compound & space group & theory & compression modulus [GPa] & experiment \\
\hline
CaPdZnGe & No. 160 & PET-MAD-S 1.6 (machine-learned potential) & 66 & - \\
PtNiCuAl$_{3}$ & No. 99 & HSE06 hybrid DFT & 160 & - \\
Sc$_{6}$ZnGeN$_{8}$ & No. 111 & DFT (PBEsol) & 149 & - \\
Ba$_{3}$Sr$_{3}$As$_{4}$P$_{2}$ & No. 189 & MACE-MPA-0 (machine-learned potential) & 34 & - \\
Pb$_{4}$SeS$_{3}$ & No. 221 & PET-OMAD-S (machine-learned potential) & 53 & - \\
LiInGe2O6 & R3 & SevenNet-0 (machine-learned potential) & 142 & - \\
CaMg2As2 & P-3m1 & DFT (PBEsol) & 53 & - \\
NbCu & No. 194 & DFT (PBEsol) & 167 & - \\
La$_{2}$TaNb$_{3}$Ir$_{4}$ & No. 21 & MACE-MPA-0 (machine-learned potential) & 135 & - \\
scheelite-type AgReO$_{4}$ & - & DFT (PBEsol) & 49 & bulk modulus = 31 GPa \\
LaYGaIn & F-43m & HSE06 hybrid DFT & 57 & - \\
W2TaAl3 & Cmmm & PET-OMat-S (machine-learned potential) & 180 & - \\
KAgTiF$_{6}$ & No. 149 & BLYP & 26 & - \\
Cu2SiS2Te & Imm2 & DFT (PBEsol) & 80 & - \\
KAlS$_{2}$ & No. 166 & PET-OMAD-S (machine-learned potential) & 55 & - \\
Ca$_{2}$RhNiGe$_{2}$ & No. 115 & PET-OMat-S (machine-learned potential) & 59 & - \\